First-principles data

According to r2SCAN+U, CaFeO3 in Imma, No. 74 has a formation energy per atom of -2.22 eV atom⁻¹. At the r2SCAN+rVV10 level, Ba2Ag6S5 in P-1, No. 2 shows a formation energy per atom of -0.82 eV atom⁻¹. At the GGA-PBE level, Ba2NiSn3 in Pmmn, No. 59 shows a formation energy per atom of -0.55 eV atom⁻¹. According to r²SCAN, spinel CuRh2S4 in Fd-3m has a formation energy per atom of -0.58 eV atom⁻¹. According to r²SCAN, Sm6Cu16Al7 in R3m, No. 160 has a formation energy per atom of -0.33 eV atom⁻¹. At the r2SCAN+rVV10 level, ScPd3H in Pm-3m, No. 221 shows a formation energy per atom of -0.71 eV atom⁻¹. At the r²SCAN level, Bi2ThO5 in R-3m, No. 166 shows a formation energy per atom of -2.29 eV atom⁻¹. At the r²SCAN level, Li8Pd5H6 in I4/mmm, No. 139 shows a formation energy per atom of -0.43 eV atom⁻¹. According to r2SCAN+rVV10, KBiSe2 in R-3m has a formation energy per atom of -0.93 eV atom⁻¹. At the r²SCAN level, Lu3Ga5O12 garnet shows a formation energy per atom of -2.79 eV atom⁻¹. At the r²SCAN level, Na3CuF4 in P-3m1, No. 164 shows a formation energy per atom of -2.51 eV atom⁻¹. At the r²SCAN level, NbGa2 in Pnma, No. 62 shows a formation energy per atom of -0.38 eV atom⁻¹. At the r²SCAN level, OsIr3Al4 in I4/mmm, No. 139 shows a formation energy per atom of -0.95 eV atom⁻¹. According to r2SCAN+rVV10, Rb2Cd2O3 in P21/c, No. 14 has a formation energy per atom of -1.30 eV atom⁻¹. At the r2SCAN+rVV10 level, K2SiS3 in C2/m shows a formation energy per atom of -1.31 eV atom⁻¹. According to r2SCAN+rVV10, Zn(OH)2 in P-3m1, No. 164 has a formation energy per atom of -1.29 eV atom⁻¹. When Zn(OH)2 (beta) is measured, the formation enthalpy is -1.3306 eV/atom (298 K).